| formula | symmetry | case | functional | remark | result |
|---|---|---|---|---|---|
| Y7AuO12 | P1 | middle pair | GGA-PBEsol | - | calculated largest spacing between adjacent energy levels near the Fermi level 1.760 eV; calculated electronic gap between occupied and empty levels 1.760 eV |
| PbCd3S3Se | No. 8 | neutral vacancy on the Pb sublattice (next to 2 S and 2 Se), 32-atom simulation cell | GGA-PBEsol | doubtful | net μ_spin per cell 0.210 Bohr magnetons; largest on-site spin moment 0.044 Bohr magnetons |
| Ti2MoSb | No. 123 | Zr atom occupying a Ti lattice site, 1 of 16 replaced | OFR2 | - | substitutional energy 0.20 eV |
| Ru3PtNi3Ge4 | No. 156 | neutral Ru antisite on the Ge site (8-fold site), 33-atom simulation cell | r2SCAN meta-GGA | - | density of electronic states g(E) within roughly 0.4 eV on either side of the Fermi level 0.747 states/eV per atom |
| RhPtSi | No. 216 | - | r2SCAN meta-GGA | - | density of electronic states g(E) within roughly 0.4 eV on either side of the Fermi level 0.316 states/eV per atom |
| ZrMo2O8 | C2/m | - | HSEsol | - | onset of the high-absorption region (α ≥ 10/μm) 4.513 eV; optical reflectivity at a wavelength of 589 nm 13.14 %; real part of the complex refractive index at 589 nm 2.137; imaginary part of the refractive index at 589 nm 0.000; real part of the complex refractive index at 193 nm 1.931; imaginary part of the refractive index at 193 nm 1.065 |
| Rb2PdO2 | Cmc21 | (010) surface, 22.3 Å film | MS1 | - | conduction band minimum below the vacuum level 1.33 eV |
| BaAl2O4 | No. 11 | - | GGA-PBEsol | doubtful | reciprocal of the direction-averaged inverse hole effective mass 2.065 m₀ |
| CuZnGaS3 | Cm | - | r2SCAN+D4 | - | volume 18.7 A^3/atom |
| Ca4SnP | P4/mmm | (101) surface, 12.3 Å film | HSE06 hybrid DFT | - | density of electronic states g(E) within roughly 0.2 eV on either side of the Fermi level 0.459 states/eV per atom |
| La3Pt2In3 | No. 189 | Ca atom occupying a La lattice site, 1 of 9 replaced | HSE12s | - | density of electronic states g(E) within roughly 0.4 eV on either side of the Fermi level 0.531 states/eV per atom |
| Ni6SiS2 | No. 107 | - | LDA (VWN) | - | density of electronic states g(E) within roughly 0.2 eV on either side of the Fermi level 0.574 states/eV per atom |
| W2MoCrN4 | P-6m2 | neutral W vacancy, 32-atom cell | r2SCAN+SOC | - | density of electronic states g(E) within roughly 0.4 eV on either side of the Fermi level 0.502 states/eV per atom |
| AuCu5Ga2 | I4/mmm | neutral Au-on-Ga antisite, 32-atom cell, from the pure elements | r2SCAN meta-GGA | doubtful | defect formation enthalpy ΔH_f 0.23 eV |
| TiNi4Al5(110) surface | No. 123 | 8.0 Å thick | DFT-LDA | - | calculated band-gap energy 0.00 eV |
| Bi2Se3 | No. 167 | - | r2SCAN meta-GGA | - | lattice parameter along the a axis 7.430 angstrom; c-axis lattice parameter 19.75 angstrom |
| Heusler ZrNi2Ga(110) surface | No. 225 | 10.7 Å thick | r2SCAN+SOC | - | surface energy γ 1.67 J m⁻² |
| CaCu6As2 | No. 123 | - | optPBE-vdW | - | density of electronic states g(E) within roughly 0.4 eV on either side of the Fermi level 0.327 states/eV per atom |
| Ti2Pd2Ag | - | (100) thin film, ca. 15 Å thick, in the ordered crystal's own setting, outermost Pd sites occupied by Ni | PBEsol+DMFT | - | highest long-lived on-site d-electron moment in the paramagnetic (PM) phase 0.589 Bohr magnetons; maximum instantaneous local moment of a d shell 1.754 Bohr magnetons; effective mass enhancement 1.347 |
| AlAsSiS | - | Ga atom occupying an Al lattice site in a sheet, 1 of 12 replaced | DFT-LDA | doubtful | conduction band minimum below the vacuum level 3.95 eV |
| V3Mo(010) surface | No. 63 | 16.8 Å thick | HSE06 hybrid DFT | - | calculated band-gap energy 0.00 eV |
| Sc3Ag2RhGe3 | No. 38 | - | SevenNet-l3i5 (machine-learned potential) | - | Debye temperature Θ_D from the average sound velocity 298.1 K |
| Li4SeO5(001) surface | No. 15 | 7.8 Å thick | r2SCAN meta-GGA | - | ionisation energy 5.69 eV |
| Sc3In2Al | No. 123 | Ge atom occupying an In lattice site, 1 of 8 replaced | mBEEF | - | density of electronic states g(E) within roughly 0.4 eV on either side of the Fermi level 0.773 states/eV per atom |